We ran HSE06 at r2SCAN's lattice on a carbon–platinum defect pair ($\mathrm{C_{Si}}$–$\mathrm{Pt_{Si}}$) in diamond cubic Si (Fd$\bar{3}$m) (charge -1, Cs but nearly C3v symmetry, local vibrational mode: the 2nd highest of 2) and found that its harmonic vibrational frequency (64-site supercell, single k-point) is 685 cm-1.